DFT results

At the DFT (r2SCAN) level, BaZn(CO3)F2 (P63/m, hexagonal) shows an average on-site force constant of Ba of 81 N/m, an average on-site force constant of Zn of 182 N/m, an average on-site force constant of C of 921 N/m, an average on-site force constant of O of 412 N/m and an average on-site force constant of F of 72 N/m.
At the DFT (r2SCAN) level, Ca3(BO3)As (P63/mmc) shows an E_hull of 0.0 meV per atom, an atomization energy per atom of 5.61 eV atom⁻¹ and a crystal density of 3.12 g cm⁻³.